According to r2SCAN+U, Sr3Ti5O12 [Ia-3d, no. 230] has an enthalpy of formation of -3.35 eV per atom.

According to hybrid DFT (HSE06), LaSiH [Cmcm, no. 63] has an enthalpy of formation of -0.81 eV per atom.

At the hybrid DFT (HSE06) level, Sm2ScTaO7 [Imma] shows an enthalpy of formation of -3.50 eV per atom.

At the DFT (r2SCAN) level, PaPt2Al [Fm-3m] shows an enthalpy of formation of -0.88 eV per atom.

At the PBE0 level, TiVO4 [C222_1, no. 20] shows an enthalpy of formation of -2.91 eV per atom.

At the r2SCAN+rVV10 level, Sr2AuSb [Fm-3m] shows an enthalpy of formation of -1.05 eV per atom.

According to r2SCAN+rVV10, CuInGeS4 [I-4, no. 82] has an enthalpy of formation of -0.55 eV per atom.

At the DFT (r2SCAN) level, CdGaPS [P3m1, no. 156] shows an enthalpy of formation of -0.62 eV per atom.

According to r2SCAN+rVV10, InI [Cmcm, no. 63] has an enthalpy of formation of -0.52 eV per atom. As measured, it has a formation enthalpy of -116.3 kJ/mol (298 K).

At the DFT (r2SCAN) level, Nb2VC2 [C2/c, no. 15] shows an enthalpy of formation of -0.59 eV per atom.

At the DFT (r2SCAN) level, Ba3Au4Sn4 [Immm] shows an enthalpy of formation of -0.70 eV per atom.

At the DFT (r2SCAN) level, SrCu9Zn2 [I4_1/amd, no. 141] shows an enthalpy of formation of -0.06 eV per atom.